Calculated properties

We ran PBE on ThAu2Bi (space group Fm-3m) and found that its energy of formation is -0.5 eV per atom.